Calculated properties

We ran r2SCAN0 on Sr6SnSiNF [F-43m] and found that its calculated band-gap energy is 1.14 eV. We ran SG4 on Ag2HgGeTe4 [I-4] and found that its cell volume per atom is 31.2 Å^3/atom. We ran HSE06 on CsK2Rb2F5 [C2/m] and found that its calculated band-gap energy is 7.66 eV. We ran SevenNet-l3i5 (machine-learned potential) on Lu2Zr2Se7 [Fd-3m] and found that its G_VRH is 19.67 GPa, its VRH-averaged elastic modulus E is 54.06 GPa, its C11 is 110.0 GPa, its C12 is 52.40 GPa, its C44 is 15.17 GPa and its Voigt-Reuss-Hill Poisson ratio ν_VRH is 0.374.